{"formula": "orthorhombic BaO3Sn", "sg": "Cmcm, #63", "experiment": "BaO3Sn (cubic perovskite, Pm-3m): electronic permittivity = 3.3 (single crystal), refractive index = 1.94 (single crystal, at 1000 nm)", "xc": "GGA-PBEsol", "lowest optical phonon at the zone centre (negative if imaginary) [cm⁻¹]": -89.70, "mean electronic relative permittivity": 4.519, "long-wavelength refractive index (mean over directions)": 2.126}
{"formula": "CsRbLi2Zn2O4", "sg": "C222", "xc": "r2SCAN+D3(BJ)-ATM", "highest zone-centre vibration of the computed cell [cm⁻¹]": 567.7, "energy of mixing from RbLiZnO2 and CsLiZnO2 in the I-4m2 structure [meV/atom]": 1.729}
{"formula": "MgHgCd2Te4", "sg": "Cm", "xc": "GW (G0W0 from r2SCAN)", "theoretical band gap [eV]": 1.43}
{"formula": "orthorhombic ClFHNa", "sg": "Pmn2_1, #31", "xc": "r²SCAN", "remark": "doubtful: two programs disagree under PBEsol", "mean distance from F to its nearest neighbour [Å]": 1.010, "mean distance from Cl to its nearest neighbour [Å]": 1.757}
{"formula": "hexagonal BCo", "sg": "P-6m2, #187", "case": "using the RuB cell parameters", "xc": "LDA", "lowest optical phonon at the zone centre (negative if imaginary) [cm⁻¹]": 339.3}
{"formula": "MnP-type GeNi", "case": "-3% (001) biaxial strain", "xc": "HSE12s", "lowest optical phonon at the zone centre (negative if imaginary) [cm⁻¹]": 104.9}
{"formula": "Bi2SbS", "sg": "R-3m", "xc": "GGA-PBEsol", "volume [Å³/atom]": 27.6}
{"formula": "TlFeB2O6", "sg": "R-3", "xc": "HSE", "remark": "not the ground state", "lowest optical phonon at the zone centre (negative if imaginary) [cm⁻¹]": 142.8}
{"formula": "BeZn3S4", "sg": "P-43m", "case": "+0.8% uniaxial strain along [001]", "xc": "HSE", "theoretical band gap [eV]": 3.99}
{"formula": "trigonal Ag2La2SiZn", "sg": "P3m1, #156", "xc": "GGA-PBEsol", "remark": "without LO-TO splitting", "highest zone-center phonon [cm-1]": 264}
{"formula": "trigonal Mg3S2Te4Zn3", "sg": "P3m1, #156", "xc": "r²SCAN", "lowest optical phonon at the zone centre (negative if imaginary) [cm⁻¹]": 25.32}
{"formula": "diamond cubic Sn", "case": "+1.6% [001] uniaxial strain, lateral dimensions fixed", "xc": "HSE03", "density of states within about 0.2 eV of the Fermi level [states/eV per atom]": 0.019}
{"formula": "monoclinic AgAu2Cu2", "sg": "C2/c, #15", "case": "+0.75% (001) biaxial strain", "xc": "EAM (force field)", "volume [Å³/atom]": 15.2}
{"formula": "triclinic MoTa2Ti2", "sg": "P-1, #2", "xc": "HSE", "volume [Å³/atom]": 17.1}
{"formula": "tetragonal SeSiTh", "sg": "I4/mmm, #139", "case": "+1.5% shear, axes [110] and [001]", "xc": "GGA-PBEsol", "mean distance to the nearest neighbour [Å]": 2.905, "shortest distance from Si to its first shell of neighbours [Å]": 2.797, "longest distance from Si to its first shell of neighbours [Å]": 3.046}
{"formula": "cubic PPtRu", "sg": "F-43m, #216", "xc": "r2SCAN+SOC", "volume [Å³/atom]": 14.4}